DFT results

Within r2SCAN, the (100) surface of Ag2CuPS4 (I-4) (8.3 Å film) is found to have an ionization potential (IP) of 5.72 eV.
Within HSE03, the (1 0 0) ordered CdSe₀.₂Te₀.₈ surface (I-4m2) (9.1 Å thin film) is found to have an ionization potential (IP) of 5.72 eV.
the (11-20) As2 Ca1 Cu2 Sr1 surface (P-3m1) (4.2 Å thin film) was studied in HSE06, where its ionization potential (IP) equals 4.07 eV.
Within HSE12, a 2D form of CuC₄N₂H₄Cl₂ is found to have an ionization potential (IP) of 7.18 eV.
the (0 0 1) Be1 P2 surface (P4₁2₁2) (8.5 Å thin film) was studied in HSE06, where its ionization potential (IP) equals 5.92 eV.
Within HSE06, the (110) surface of MgO2 (Pa-3) (3.4 Å film) is found to have an ionization potential (IP) of 7.06 eV.
Experiment gives In1 P1 (F-43m) an ionisation energy of 5.65 eV ((100) face, cleaned and annealed surface, UV photoemission). the (1 0 0) In1 P1 surface (P4₂/mnm) (17.9 Å thin film) was studied in LDA, where its ionization potential (IP) equals 5.43 eV.
the (10-10) Al1 As3 Ga5 N3 surface (P31m) (5.3 Å thin film) was studied in r2SCAN+SOC, where its ionization potential (IP) equals 5.29 eV.
the (0 0 1) Ge1 Se3 Sr1 surface (C2/m) (18.8 Å thin film) was studied in r2SCAN+D3(BJ), where its ionization potential (IP) equals 5.14 eV.
Within r2SCAN, the (0 1 0) Al3 Ga1 In1 Sb5 surface (Cm) (8.8 Å thin film) is found to have an ionization potential (IP) of 5.00 eV.
Within PBEsol, the (0 1 0) Ag1 Ba1 Bi1 S3 surface (P2₁/m) (8.2 Å thin film) is found to have an ionization potential (IP) of 4.81 eV.
Within r2SCAN, the (100) surface of α-cristobalite GeO2 (P41212) (12.5 Å film) is found to have an ionization potential (IP) of 8.52 eV.
The (100) surface of Be2SnGeP4 (I-4) (5.3 Å film) was studied in vdW-DF2 (remark: doubtful: the cells may differ in a second way, such as a distortion that only some of them made, so their differences needn't come from the stated change), where its ionization potential (IP) equals 5.11 eV.
Within r2SCAN, the (100) surface of InAl2As2Sb (I-4m2) (8.5 Å film) is found to have an ionization potential (IP) of 5.14 eV.
Within TASK, the (11-20) Li1 Lu1 Te2 surface (P-3m1) (4.2 Å thin film) is found to have an ionization potential (IP) of 6.06 eV.
the (11-20) In2 N3 Sc1 surface (P3m1) (7.0 Å thin film) was studied in r2SCAN, where its ionization potential (IP) equals 4.75 eV.